First-principles data

α-cristobalite SiO2(101) with a single-silanol density of 4.9 nm⁻², band of the Si-O stretch of OH bonded to Si (mixed with the motion of the slab's own bonds; the lower in wavenumber of 2 such; one mode per cell) at the reacting site before the step O-HfCl3* + N2H4 → O-HfCl2(NHNH2)* + HCl (earlier: HfCl4 binds at O-H and loses Cl as HCl), 1.6 nm² cell by PBEsol (remark: not checked against measurements; rough, from few k-points) → infrared intensity (per cell, summed over both in-plane directions) 120 km/mol
β-Si3N4(10-10) with 4.5 NH2 and 4.5 NH per nm², band of the symmetric N-H stretch of NH2 bonded to Si (one mode per cell) at the reacting site after the step N-H* + Hf(NMe2)4 → N-Hf(NMe2)3* + HNMe2, 1.3 nm² cell by r2SCAN+rVV10 (remark: not checked against measurements; the product may have lower forms) → infrared intensity (per cell, field normal to the surface) 3.7 km/mol